LiGaSiO4 (R3) / r²SCAN / pressure coefficient of the band gap dE_g/dP 38.6 meV/GPa / calculated hydrostatic deformation potential of the gap (dE_g/dlnV) -3.77 eV / calculated change in the smallest direct energy gap per unit volumetric strain -3.65 eV / K 97.9 GPa
Zn6InGa2 (P4/mmm) / r²SCAN / mean Bader basin volume V_Bader of Zn 15.1 Å³ / mean Bader basin volume V_Bader of In 23.0 Å³ / mean Bader basin volume V_Bader of Ga 18.8 Å³
C13H11Cl2N3O3 (P21) / r2SCAN+rVV10 / distance between the nearest hydrogen and oxygen atoms 0.97 Å / distance between the nearest hydrogen and nitrogen atoms 1.03 Å / distance between the nearest carbon and hydrogen atoms 1.08 Å / distance between the nearest carbon and oxygen atoms 1.23 Å / distance between the nearest carbon and nitrogen atoms 1.29 Å / closest C–C contact distance 1.38 Å
YSbSe3 (P21/m) / r2SCAN+rVV10 / b-axis electron effective mass 0.27 m₀ / electron effective mass along a 0.66 m₀ / effective electron mass along c* 26 m₀
BaOsO3 (Pm-3m) / r²SCAN / mean local plus induced spin moment per Os atom 1.76 Bohr magnetons
NaCe2N3 (Immm) / r²SCAN / calculated band-gap energy 1.4 eV
Zr2IrPt3Si4 (P-4m2) / r²SCAN / Re εr at 633 nm wavelength 14 / imaginary part of the dielectric function at 633 nm 23
InGaGeF6 (P3m1) / r2SCAN+rVV10 / F 2p electron count per atom (filled states) 5.5 / centre of gravity of the occupied F 2p states with respect to the top of the valence band -4.90 eV
Cu2InSn (Pmm2) / r²SCAN / DOS at the Fermi level (SOC included) 0.38 per eV per atom
Sc3S2 (R-3c) / r²SCAN / worst-axis resistivity scaling figure of merit ρ0 × λ 24.3 ×10⁻¹⁶ Ω m²
Nb3MoIr4 (Pmmm) / r²SCAN / unscreened free-electron (Drude) plasma energy 6.52 eV / unscreened plasma energy (minimum over polarisation directions) 5.96 eV / lowest plasmon energy 13.39 eV / solar absorptance of an opaque sample 37 % / luminous transmittance of a 10 nm thick film 14 % / hyperbolic window width 0.00 eV
Sr5Sb3Br (P63/mcm) / r2SCAN+rVV10 / Sb 5s electron count per atom (filled states) 1.8 / centre of gravity of the occupied Sb 5s states with respect to the top of the valence band -8.90 eV / Sb 5p electron count per atom (filled states) 4.9 / centre of gravity of the occupied Sb 5p states with respect to the top of the valence band -2.02 eV / Br 4p electron count per atom (filled states) 5.7 / centre of gravity of the occupied Br 4p states with respect to the top of the valence band -5.73 eV